Calculated properties

r²SCAN+SOC predicts that a neutral Y-on-La antisite (next to 8 La and 4 Y) in MgLa2Y (P4mm) (32-atom cell, from the pure elements) (remark: doubtful: it includes the strain energy of another functional's geometry) has a ΔE_f of 0.07 eV.
r2SCAN gives a neutral Y-site vacancy (VY) in Y2CS (R-3m, no. 166) (28-atom supercell, elemental reference states) a ΔE_f of 7.51 eV.